Nb-Au compound NbAu2 in No. 191, Ge on the Au site (Ge_Au), substituted fraction x = 1/18
functional: SevenNet-l3i5 (machine-learned potential)
substitutional energy: -0.08 eV

Ti-Rh compound Ti5Rh3 in No. 193, Zr on the Ti site (Zr_Ti) (8-fold site), substituted fraction x = 1/20
functional: PET-OMat-S (machine-learned potential)
substitutional energy: 0.46 eV

tantalum vanadium nitride Ta3V2N5 in No. 187, C on the N site (C_N) (site 1 of 3), substituted fraction x = 1/20
functional: HSE06
substitutional energy: 1.84 eV

hafnium triselenide in No. 11, Pd on the Se site (Pd_Se) (site 3 of 3), substituted fraction x = 1/24
functional: r2SCAN+rVV10
substitutional energy: 2.49 eV